MACE-MPA-0 (machine-learned potential) gives Hf₂Ta₂WRu [#25] (2 + 2 superlattice) a volume of 18.1 Å³/atom.
HISS gives BaLa₂Fe [#160] a volume of 37.2 Å³/atom.